Compound & System & Theory & Remark & Result \\
\hline
CO adsorbed on Co/Si-terminated CoSi(100) precovered with 3.4 CO per nm² & 1.17 nm² cell & optB88-vdW//rev-vdW-DF2 & the same calculation in rev-vdW-DF2 missed its lab check on clean surfaces & surface binding energy of the adsorbate, Eb (negative if bound) -2.07 eV; change in E_ads with respect to the pristine surface (positive = less strongly bound) -0.03 eV \\
Al(CH3CH(CH2)CH3)3 adsorbed on Al-terminated θ-CuAl2(001) precovered with 1.6 Me-amd per nm² & 1.83 nm² cell, Me-amd: N,N'-dimethylacetamidinate & RPBE//rev-vdW-DF2 & the same calculation in rev-vdW-DF2 missed its lab check on clean surfaces & surface binding energy of the adsorbate, Eb (negative if bound) 0.95 eV \\
WF6 on the hydrogen-terminated diamond (111) surface (one H per top-layer C atom) & associative (non-dissociative) adsorption at 1.14 nm⁻² & RPBE-D3//r2SCAN+rVV10 & not checked against measurements; the gap nearly closes, so it's sensitive to the cell and method & adsorption energy, negative when adsorption is favourable -0.49 eV \\
RhF6(ads) on O-precovered Rh(111) with an O areal density of 9.9 × 10^14 cm⁻² & slab cell with a surface area of 1.01 nm² & rev-vdW-DF2 & this method missed its lab check on clean surfaces; the layer rearranges into a higher form than its reference, and a lower one may exist; the search may have missed a lower arrangement of the layer & surface binding energy of the adsorbate, Eb (negative if bound) -2.42 eV; change in E_ads with respect to the pristine surface (positive = less strongly bound) 1.66 eV \\
O2 adsorbed on bare Ge(111), with adatoms and rest atoms (2×2) & coverage 0.60 per nm², intact & rev-vdW-DF2//r2SCAN+rVV10 & the same calculation in r2SCAN+rVV10 missed its lab check; at best metastable, as a reacted form is lower in r2SCAN+rVV10; a bond of the surface opens & adsorption energy, negative when adsorption is favourable -0.87 eV \\
Zr(NMe2)4 adsorbed on Si0.5Ge0.5(100)-(2×1), with one Cl on each dimer atom & associative (non-dissociative) adsorption at 0.82 nm⁻² & RPBE-D3//r2SCAN+rVV10 & not checked against measurements; the gap nearly closes, so it's sensitive to the cell and method; one random arrangement of the alloy; at best metastable, as a reacted form is lower in r2SCAN+rVV10 & adsorption energy, negative when adsorption is favourable -0.58 eV \\
GaEt3 adsorbed on bare Cu2O(111) & associative (non-dissociative) adsorption at 0.81 nm⁻² & RPBE-D3//r2SCAN+rVV10 & not checked against measurements; partly dissociated, with a bond stretched by over 18%; at best metastable, as a reacted form is lower in r2SCAN+rVV10 & adsorption energy, negative when adsorption is favourable -2.14 eV \\
F adatom on Si-terminated PtSi(011) (b < a < c setting) with 5.1 F nm⁻² preadsorbed & slab cell with a surface area of 1.58 nm² & RPBE//rev-vdW-DF2 & the same calculation in rev-vdW-DF2 missed its lab check on clean surfaces; the surface itself rearranges & surface binding energy of the adsorbate, Eb (negative if bound) -4.20 eV; change in E_ads with respect to the pristine surface (positive = less strongly bound) 1.10 eV \\